Simulation summary

Q: What does DD-RSH-CAM give for Na2TiTeO6 (R-3)?
A: The theoretical largest Eg near the Fermi energy is 4.865 eV and the theoretical E_LUMO − E_HOMO is 4.865 eV.